Computed values

At the r2SCAN+rVV10 level, the reaction Hf(NMe2)4 → Hf(NMe2)3* + NMe2* (Hf(NMe2)4 = tetrakis(dimethylamido)hafnium) at a full inhibitor layer of acetic acid (bound by AcOH + OH* → C2H3O2* + H2O; 5.6 per nm²) on Cu₂O(100) with 5.6×10¹⁴ cm⁻² bridging OH (copper native oxide model) (1.43 nm² cell) (remark: not checked against measurements; a surface atom is drawn up, over an unknown barrier; in the adsorbed product the ligand only bridges to the surface) shows a reaction energy (from the separated reactants to the adsorbed products) of 0.77 eV.
According to GGA-PBEsol, perovskite SrTiO3 with 4 Ca for Sr in 8 formula units (one quasi-random cell, (001) film at +2% biaxial strain, space group Pm, pseudocubic axes a ≤ b, single domain at 0 K and fixed strain) (remark: the same calculation in r2SCAN+rVV10 missed its lab check; the perovskite cell's tilts and polarity may come from its cation order; for one orientation of the dopants; the cell is polar, so this may be a frozen ferroelectric's response; omits the quantum motion that keeps real SrTiO3 non-polar) has a lowest principal static permittivity of 29.1, a middle principal static permittivity of 64.0 and a highest principal static permittivity of 73.1.
At the RPBE level, a substitutional zinc dopant in Rh (No. 225) (remark: the same calculation in PBEsol missed its lab check) shows an isotropic principal value of the elastic dipole (positive if it expands the crystal) of 0.2 eV.
According to r2SCAN meta-GGA, substitutional Cl on the Al site at the Σ5 (310)[001] symmetric tilt grain boundary in L1₂-ordered Al₃Sc (one solute atom per 1.06 nm²) (remark: not checked against measurements) has a segregation energy from a substitutional site in bulk Al3Sc (negative if bound) (most stable site) of -2.08 eV.
At the harmonic transition-state theory on rev-vdW-DF2 level, the reaction Nb(N(CH3)2)2* → Nb(N(CH3)2)* + N(CH3)2* on Si-terminated NbSi2(10-12) (remark: this method missed its lab check on barriers) shows a log10 of the forward rate constant in s⁻¹ (200 °C) of 8.5, a log10 of the forward rate constant in s⁻¹ (300 °C) of 9.5, a log10 of the forward rate constant in s⁻¹ (400 °C) of 10.2 and a log10 of the backward rate constant in s⁻¹ (300 °C, per site at unit coverages) of 6.7.
According to scalar-relativistic CCSD(T), an isolated pair of neutral He and Xe atoms (lowest electronic state found, relative to the separate atoms) (remark: the same calculation in r2SCAN missed its lab check on noble gases' repulsion below 80 eV) has an interaction energy (2.8 Å apart) of 0.089 eV, an interaction energy (3 Å apart) of 0.036 eV and an interaction energy (3.25 Å apart) of 0.008 eV.
At the transition-state theory on r2SCAN+rVV10 level, the reaction Ru(EtCp)2 → Ru(EtCp)* + EtCp* (Ru(EtCp)2 = bis(ethylcyclopentadienyl)ruthenium) at a full inhibitor layer of iodoethane (bound by EtI → C2H5* + I*; 2.7 per nm²) on bare Cu(111) (1.48 nm² cell, gas at 10 Pa) (remark: not checked against measurements; a surface atom is drawn up, over an unknown barrier; from a constrained structure, not a true saddle; the final products' energy is unknown; with estimated vibrations) shows a log10 of the net rate per site in s⁻¹, ignoring competing reactions (150 °C) of -32.2, a log10 of the net rate per site in s⁻¹, ignoring competing reactions (250 °C) of -26.2 and a log10 of the net rate per site in s⁻¹, ignoring competing reactions (350 °C) of -22.0.
According to r2SCAN on r2SCAN+rVV10 geometries, the reaction Si-O + H2 → Si-H + H-O of one molecule with one Si-O bond in Si₃₂P₄O₇₄ supercell representing PSG with Si/P = 8 (at one 1.63 Å bond picked as typical, with the attacked Si bonded to 4 O, and the leaving O to 2 Si at an angle of 130° to the bond) (remark: the same calculation in r2SCAN+rVV10 missed its lab check on reaction energies; the glass is a bond-switching model) has a reaction energy (from the free gas and the empty glass, negative if favourable) of 1.54 eV.
According to r2SCAN meta-GGA, a Zn atom (bonded to 4 O; 3.72 Å from the defect) at an O vacancy (charge 0; the missing O was bonded to 3 In and 1 Zn; nearest metals Zn at 1.7 Å, In at 1.8 Å, In at 2.2 Å, In at 2.6 Å and Zn at 3.5 Å) in In-Ga-Zn oxide (amorphous, 2:1:1 metal atomic ratio) (remark: such values missed their lab check; a learned potential made the glass) has a quadrupole coupling C_Q of ⁶⁷Zn of -6.4 MHz and a field-gradient asymmetry η of 0.69.
According to HSE06 hybrid DFT, a manganese atom occupying a gallium lattice site in β-Ga₂O₃ (on the 4i site with 6 O neighbours at a mean 2.00 Å) (remark: a charge may not be stable; the carriers may be the host's own; this method missed its lab check) has a highest stable charge of 2 e.
According to r2SCAN on HSE06 geometries, a germanium atom occupying a silicon lattice site in sinoite (Si₂N₂O) (charge -1, spin 1/2, about C1 symmetry, nucleus: Si with 1 O at 1.63 Å and 3 N at 1.69 to 1.74 Å, 3.1 Å from the atom with the most spin) (remark: this charge is never the stable one; the isotropic part lacks core polarization) has an isotropic ²⁹Si hyperfine coupling a of -9.83 MHz and an axial ²⁹Si hyperfine coupling b (A∥ = a + 2b) of -1.18 MHz.
At the r2SCAN-D4//ωB97X-D3(BJ) level, the gas-phase dissociation As(tBu)Cl2 → AsCl2 + tBu (remark: not checked against measurements) shows a bond dissociation energy at 0 K of 2.18 eV.
At the HSE06 hybrid DFT level, a Hf atom (bonded to 7 O at 2.00 to 2.41 Å; 0.5 Å into the amorphous SiO2 from the SiO2/HfO2 interface nearest the channel's upper face) in a stack of HfO2/SiO2 on Si(001) (model 2) (remark: one small model of the interface) shows an intrinsic-atomic-orbital (IAO) charge of Hf (ground state) of 1.65 e.
According to r2SCAN+SOC + Boltzmann transport, ε-Cu3Sn (Pmmn) (with the a axis shorter than b) (remark: the same calculation in r2SCAN missed its lab check) has a phonon-limited resistivity at 373 K (along a) of 7.00 μΩ cm, a phonon-limited resistivity at 373 K (along b) of 8.10 μΩ cm, a phonon-limited resistivity at 373 K (along c) of 9.01 μΩ cm and a phonon-limited resistivity at 373 K (averaged over directions) of 7.95 μΩ cm.
At the GGA-PBEsol level, Nb₄B₃C₂ (No. 63) (r2SCAN structure, axes c < a < b) shows a mean Fermi velocity of 5.57 ×10⁵ m/s.
According to LAK + Boltzmann transport with a constant relaxation time, ε-Ti2N (P42/mnm) (r2SCAN structure) (remark: the same calculation in r2SCAN missed its lab check on Hall coefficients for a constant mean free path; so anisotropic that a polycrystal's value can lie far from the mean) has an ordinary weak-field Hall coefficient at 295 K (negative if electron-like) (field along a) of -2.75 ×10⁻¹⁰ m³/C, an ordinary weak-field Hall coefficient at 295 K (negative if electron-like) (field along c) of 14.7 ×10⁻¹⁰ m³/C and an ordinary weak-field Hall coefficient at 295 K (negative if electron-like) (averaged over directions) of 3.07 ×10⁻¹⁰ m³/C.
According to optB88-vdW//r2SCAN+rVV10, an inhibitor layer of 1,3-dimethylimidazol-2-ylidene (bound by IMe + H* → C5H9N2*) on methylated amorphous SiO₂ as a model for SiOCH, with 2.8 Si–CH₃ nm⁻² and 1.4 OH nm⁻² (1.45 nm² cell) (remark: r2SCAN+rVV10 missed its lab check on layers' densities and losses; one more molecule would fit; one patch of a glass that a learned potential made; the slab may have a lower form; this layer may not form) has a reaction energy per added molecule (from 0 to 0.7 per nm²) of -1.96 eV and a reaction energy per added molecule (from 0.7 to 1.4 per nm²) of -0.99 eV.
According to optB88-vdW//rev-vdW-DF2, the H-elimination step BH₂N(C(CH₃)(NCH₃))(CH₃)(ad) → BHN(C(CH₃)(NCH₃))(CH₃)(ad) + H(ad) on Ni(111) (remark: not checked against measurements) has a reaction energy (each species adsorbed separately) of -0.12 eV.
According to r2SCAN+SOC, rock-salt TaC (Fm-3m) (remark: not checked against measurements) has a Fermi surface area summed over both spins of 43.6 Å⁻², a mean Fermi velocity of 10.1 ×10⁵ m/s and a density of states at the Fermi level of 0.300 states/(eV atom).
According to GGA-PBEsol, a carbon atom occupying a nitrogen lattice site in WC-type TaN (remark: not checked against measurements) has a relaxation volume of 1.4 Å³, a slope of the formation energy with tensile biaxial strain in the (001) plane of -64 meV/% and a slope of the formation energy with tensile strain under uniaxial stress along [100] of -23 meV/%.
At the ωB97X-D3(BJ) level, gaseous In(OH)⁻ (doublet, anion of: hydroxoindium) (remark: more diffuse functions might bind the anion more) shows a Hirshfeld charge on the In atom of -0.54 e, a Hirshfeld charge on the hydroxo ligand of -0.46 e, a Hirshfeld spin population on the In atom of 0.95 and a Hirshfeld spin population on the hydroxo ligand of 0.04.
At the harmonic transition-state theory on RPBE//rev-vdW-DF2 level, the reaction SiH2Cl2* → SiHCl2* + H* on Si-terminated CoSi2(111) precovered with 16.1 Si per nm² (1.12 nm² cell) shows a log10 of the backward rate constant in s⁻¹ (300 °C, per site at unit coverages) of 1.3 and a log10 of the reaction probability per collision from the gas (300 °C) of -11.2.
According to PBEsol + a Boltzmann size-effect model, orthorhombic ScRuSi (averaged over orientations, single crystal with fully diffuse surfaces) (remark: not checked against measurements; its bulk resistivity comes from a calculation that missed its lab check) has a thin-film resistivity at 295 K (5 nm thick) of 90.7 μΩ cm, a thin-film resistivity at 295 K (10 nm thick) of 82.6 μΩ cm, a thin-film resistivity at 295 K (20 nm thick) of 78.8 μΩ cm and a thin-film resistivity at 295 K (50 nm thick) of 76.7 μΩ cm.
According to CCSD(T)//PBE0-D3(BJ), the gas-phase reaction Al(CH3CH(CH2)CH3)2(EtCp) → AlH(CH3CH(CH2)CH3)(EtCp) + CH3C(CH2)CH3 (remark: the same calculation in ωB97M-V missed its lab check) has a reaction enthalpy at 298 K of 100.3 kJ/mol.